[r2SCAN] tetragonal In2AsP in P-4m2 (remark: doubtful): VRH-averaged elastic modulus E = 81.07 GPa